Computed values

Y₂Si₂O₇ in non-crystalline form, reaction Si-O + NH3 → Si-NH2 + H-O of one molecule with one Si-O bond, reactant state with adjacent molecule, typical Si–O bond 1.64 Å, attacked Si with 4 O, leaving O bonded to 2 Si and 1 Y, angles to the bond 101° and 121° by r2SCAN+rVV10 (remark: a learned potential made the glass; other bonds change too) => net atomic charge on the attacked Si (Bader) 3.22 e, Bader charge on the leaving O atom -1.63 e, Bader charge on the N atom of the molecule -1.53 e, net Bader charge on the transferring H 0.52 e
reaction MoCp2Cl2* → MoCp2Cl* + Cl* on Mo(110) precovered with 1.7 (Cp) per nm², A = 1.75 nm² by RPBE//rev-vdW-DF2 (remark: the path may rise further; any barrier to entering the layer is left out; only an estimate, as no saddle converged; further bonds break past the saddle) => transition-state level on the energy profile, with the gas-phase reactant as zero 0.48 eV
Ru(dmpd)2 adsorbed on Ru(0001) precovered with 5.0 H per nm², 1.59 nm² cell, dmpd: 2,4-dimethylpentadienyl by rev-vdW-DF2 (remark: this method missed its lab check on clean surfaces; the search may have missed a lower arrangement of the layer) => E_ads (negative if bound) -1.33 eV, adsorption energy difference from the bare surface (positive if weaker) 0.12 eV
amorphous indium-gallium oxide (1:2 In:Ga), O atom (bonded to 2 In and 1 Ga at 1.89 to 2.09 Å), quenched sample no. 5, free of defects by r2SCAN with semicore states (remark: such values missed their lab check; a learned potential made the glass) => NQCC C_Q for ¹⁷O 5.77 MHz
the aqueous cleavage of the Si-O bond of SiH2(SiH3)-OH (a cluster model of silicon) by water, 3 further explicit waters, in pure water, associative path by DLPNO-CCSD(T)/CBS//B3LYP-D4 plus ωB97M-V/SMD solvation (remark: this method missed its lab check) => complexation free energy at 25 °C (reactant complex minus separated reactants) 18.5 kJ mol⁻¹, ΔG(separated reactants → intermediate adduct) at 25 °C 111.7 kJ mol⁻¹, G_rel of the product complex (25 °C, reference: infinitely separated reactants) 17.1 kJ mol⁻¹
(001)-oriented polar orthorhombic ZrO₂ (space group Pca2_1) between short-circuited zirconium-terminated ZrB₂(0001) electrodes, MFM stack with abrupt interfaces, single-domain FE of 8 cation layers, AlB₂-type ZrB₂ strained to the FE lattice, P counted from nonpolar cubic fluorite by r2SCAN+rVV10 (remark: this method missed its lab check; includes any change in the interface's bonding) => change in electron Schottky barrier height on polarization reversal (P away from minus toward the electrode) 0.40 eV, λ_eff 0.035 Å
Si dangling bond (backed by two C and one N) with Sb substituted for the Si, near the interface of nitrided SiO₂ on 4H-SiC(11-20), 4H-SiC side, 0.7 Å from interface no. 1 by HSE06 (remark: one site in one model; shallow levels aren't counted) => energetically favoured defect charge q throughout the energy gap of 4H-SiC 0.00 e
silicon substituting for copper at the coincidence interface between Al-terminated θ-CuAl₂(001) and Ta-terminated WC-type TaN(0001), solute in place of Cu, 2.9 Å away from the interface plane, areal density one solute per 1.08 nm², 3:15 cell matching, rotation angle 15°, TaN in-plane strains of 0.1% and -3.7% by r²SCAN (remark: not checked against measurements; an idealized interface, with no sites tried inside the TaN) => solute binding energy relative to a substitutional site in bulk CuAl₂, negative if bound 0.34 eV
4H-SiC(0001) surface with each topmost Si atom terminated by one H atom, etch step (*C)SiF3 + HF(g) → *CH + SiF4(g) (HF breaking the last Si-C back bond; once the site has reacted with 2 HF), in-plane cell area of 0.98 nm² by r2SCAN+rVV10 (remark: on the hexagonally stacked one of this polytype's two terraces; other bonds change too; the saddle covers only a later part of the step) => Si-F distance at the transition state (a bond that the reaction forms) 2.65 Å, C-H distance at the transition state (a bond that the reaction forms) 1.32 Å, scissile F–H bond length in the transition structure 1.23 Å, scissile Si–C bond length in the transition structure 1.86 Å, transition-state imaginary frequency ν‡ (lower limit) 770 cm⁻¹
single Hf atom on free-standing ML 1H-WSe₂ with a pair of nearest-neighbour vacant Se columns, in its most strongly bound position by r2SCAN+rVV10 (remark: at its deepest site the atom has taken the place of one W, which it pushed off) => distance from the sheet's mid-plane 0.68 Å, Bader charge of Hf 1.60 e, local magnetic moment on the Hf atom from Hirshfeld partitioning 0.10 μB, net spin magnetization 2 μB, shortest Hf–Se interatomic distance 2.58 Å, shortest Hf–W interatomic distance 2.62 Å
initially bare AlN(10-10), after adsorbing 8.6 F per nm², 0.93 nm² cell by RPBE//r2SCAN+rVV10 (remark: a rebuilt layer, which a real surface needn't reach) => surface-modification-induced change in vacuum level relative to the electrostatic potential at the slab center 3.20 eV
gas-phase abstraction Sc(acac)3 + CH3 → Sc(CH3C(O)CHC(CH2)O)(acac)2 + CH4, acac: acetylacetonate by PW6B95-D3(BJ)//ωB97X-D3(BJ) (remark: the same calculation in ωB97M-V missed its lab check on activation energies) => Δ‡H at 298 K (doublet PES, referenced to separated reactants) 26.5 kJ mol⁻¹
single Ru adatom on Cu(111) with Ti in a quarter of its top layer by PBEsol (remark: the same calculation in r2SCAN+rVV10 missed its lab check on metal adatoms; the added element's arrangement is assumed) => adatom adsorption energy E_ads (gas-phase atom as zero, negative if bound) -5.920 eV
α-cristobalite SiO2(101) with 4.9 single silanols per nm², band of the bend of OH bonded to Si (mixed with the Si-O stretch of OH bonded to Si; motion of the slab's own bonds; one mode per cell) at the reacting site before the step O-H* + Hf(NEt2)4 → O-Hf(NEt2)3* + HNEt2, 1.6 nm² cell by PBEsol (remark: such values missed their lab check in r2SCAN+rVV10) => ν̃_harm 991 cm⁻¹
germanium (100) surface (2×1) whose dimers each carry one hydrogen atom and one OH group, with all the groups on the same side of the row, C atom (in CH3; bonded to 3 H, and to Ge of the surface) of reacted InMe3 (split into C2H6In (on O) and CH3 (on Ge)), areal coverage of 0.78 per square nanometer by r2SCAN+rVV10 (remark: other products may be lower) => bond distance R(C–H) 1.09 Å, adsorbate–substrate bond distance d(C–Ge) 1.97 Å, perpendicular height above the outermost heavy atom of the adsorbate-free substrate 0.3 Å
a-Ta₂O₅ functionalized with OH at 4.7 groups/nm², O atom (bonded to C, and to Ta of the surface) of intact adsorbed acetic acid, areal coverage of 0.79 per square nanometer by r2SCAN+rVV10 (remark: one small patch, and a learned potential made the glass; the surface is metastable, as it has a lower form; at best metastable, as a reacted form is lower) => bond distance R(O–C) 1.24 Å, adsorbate–substrate bond distance d(O–Ta) 2.27 Å, perpendicular height above the outermost heavy atom of the adsorbate-free substrate -1.8 Å
third intermediate (INT3) in the aqueous cleavage of the Si-N bond of SiF₃-NHSiH₃, a silicon nitride cluster model, by the HF₂⁻ anion, 6 further explicit waters, etchant at 1 mol/L, associative path; at this point: adduct by ωB97M-V/SMD//B3LYP-D4 => Si(central)–N(leaving) Wiberg index 0.45, IAO charge on the central Si atom 2.00 e, net atomic charge of the leaving N from IAO population analysis -0.95 e, Si-O Wiberg bond order (new bond) 0.74
amorphous In-Ga-Zn-O (In:Ga:Zn = 2:3:1), In atom (bonded to 5 O at 2.07 to 2.17 Å), quenched sample no. 6, free of defects by r2SCAN with semicore states (remark: such values missed their lab check, which had only other elements; a learned potential made the glass) => ¹¹⁵In quadrupolar coupling constant C_Q 299 MHz
ligand redistribution SiBr₂(CH₃)₂(g) + Al(CH₃)₃(g) → SiBr(CH₃)₃(g) + Al(CH₃)₂Br(g) by CCSD(T)//ωB97X-D3(BJ) (remark: not checked against measurements) => ΔH_rxn at 298 K -81.4 kJ mol⁻¹
an O vacancy near the interface of Al2O3 on Ga-terminated GaAs(001), 1.3 Å into the amorphous Al2O3 from interface 2, the lower cation-terminated (001) face of GaAs against Al2O3, at a site bonded to 2 Al + 1 Ga, Fermi level at the VBM of GaAs, against O2 molecules by HISS (remark: one site in one model; not converged with the cell's size; a lower structure may be missing; not checked against measurements) => defect formation energy E_f for q = +2 2.88 eV
hydroxylated m-HfO₂(-111) surface (OH coverage: 2.3 nm⁻² terminal, 2.3 nm⁻² bridging), band of the Hf-O stretch of OH bonded to two Hf (mixed with the bend of OH bonded to two Hf; antisymmetric Hf-O stretch of O bonded to four Hf; the higher in wavenumber of 2 such; one mode per cell) at the reacting site after the step O-HfCl3* + H2O → O-HfCl2(OH)* + HCl (earlier: HfCl4 binds at O-H and loses Cl as HCl), simulation cell of 1.3 nm² by rev-vdW-DF2 (remark: such values missed their lab check in r2SCAN+rVV10; the product may have lower forms) => ν̃_harm 593 cm⁻¹
(10-10) face of β-Si₃N₄ (4.5 NH₂ + 4.5 NH per nm²) after adsorption of 4.5 HCl per nm², cell area 1.32 nm² by HSE06//r2SCAN+rVV10 => surface-modification-induced change in vacuum level relative to the electrostatic potential at the slab center 1.11 eV
monoclinic zirconium oxide, Pt at the Zr position, charge +1, spin 1/2, about C1 symmetry, nucleus: O with 3 Zr at 2.05 to 2.19 Å, 2.79 Å from the atom with the most spin by DD-PBE0 on HSE06 geometries => isotropic ¹⁷O HFCC -4.54 MHz, ¹⁷O dipolar hyperfine coupling T (A∥ = a_iso + 2T) -4.87 MHz, ¹⁷O quadrupolar coupling constant CQ 0.94 MHz, Voronoi atomic spin population ρ 0.027 electrons
crystalline Y₂O₃ (space group Ia-3), etch reaction 1/2 Y2O3(s) + 3 HCl(g) + N2H4(g) → YCl3(N2H4)(g) + 1.5 H2O(g) by HSE06-D3(BJ)//r2SCAN+rVV10 (remark: only r2SCAN+rVV10 has a lab check's verdict) => overall reaction energy, normalized per atom removed -0.30 eV
gaseous Ir(allyl)2, name: bis(allyl)iridium by binary-encounter-Bethe (BEB) theory on G0W0 levels//ωB97X-D3(BJ) (remark: not checked against measurements) => peak value of the total electron ionisation cross-section Q_ion 24.9 Å², electron impact energy at maximum σ_ion 68 eV
amorphous indium-zinc oxide (5:1 In:Zn), H atom (of a hydroxyl; nearest O at 0.992 and 1.75 Å; its O has Zn at 2.04 Å (which has 5 O), In at 2.23 Å (5 O), In at 2.36 Å (6 O)) at interstitial H (charge +1; as a hydroxyl; nearest metals Zn at 2.4 Å, In at 2.6 Å, Zn at 2.7 Å, In at 2.7 Å and In at 2.8 Å) by r²SCAN (remark: such values missed their lab check, which had only other elements; a learned potential made the glass) => ²H NMR quadrupolar coupling parameter C_Q 0.211 MHz, EFG tensor asymmetry 0.04
HfI₄/SiHCl₃/H₂ thermal ALD of HfSi on the Si-terminated HfSi(210) surface (axes b < c < a), doses: 10 Pa for 2 s then 100 Pa for 10 s then 100 Pa for 10 s, with 5 s purges by a mean-field microkinetic model on rev-vdW-DF2 (worse than guessing on published processes) (remark: this model missed its lab check; some by-products' volatility is assumed; no growth of HfSi; that may be false, as this functional puts deposition too far uphill; not yet steady) => net Hf growth per cycle at 100 °C 0.00 atoms/nm², net Si growth per cycle at 100 °C 0.0061 atoms/nm²
reaction Cu(hfac)2(g) + [AlCl3]2(g) + 21/2 H2(g) → CuAl(s) + Al(hfac)Cl2(g) + CH3CCH(g) + C2H4(g) + 4 HCl(g) + 2 H2O(g) + 6 HF(g), hfac: hexafluoroacetylacetonate by ωB97M(2) with measured sublimation enthalpies and rev-vdW-DF2's formation energy of the solid (remark: the same calculation in ωB97M-V missed its lab check) => enthalpy of reaction at 298 K -0.65 eV
monolayer Al₂O₃ in the α-In₂Se₃ structure, in a form with sixfold metals and the middle anion centred (AbCaB), on its own relaxed lattice by PBEsol (remark: not checked against measurements) => total energy minus that of the polar structure -112.96 meV per 5-atom cell
Cu2Al3 (space group P-3m1), free-standing 0.48 nm diameter [10-10] nanowire, 9 atoms per repeat, as Al5Cu4 by r²SCAN (remark: partly reconstructed from the ideal cut) => N(EF) 0.265 states/(eV atom)
V_Si near the interface of HfO₂ over SiO₂ on Si(110), 4-fold Si-coordinated site in Si, 2.8 Å away from interface 1, where the upper Si(110) face meets SiO₂ by HSE06 (remark: one site in one model) => net spin magnetic moment in charge state 0 0.00 μB, nearest Si–Si spacing across the vacancy for q = 0 2.45 Å
C_Si near the 4H-SiC(0001)/Al₂O₃ interface, 5.9 Å inside 4H-SiC from interface 1, where its Si face (0001) meets Al₂O₃, site bonded to 4 C by HSE06 (remark: one site in one model) => net spin magnetic moment in charge state 0 0.00 μB, distance from the C atom to its nearest bonded neighbour, C, charge state 0 1.652 Å, IAO charge on the carbon atom (q = 0) 0.10 e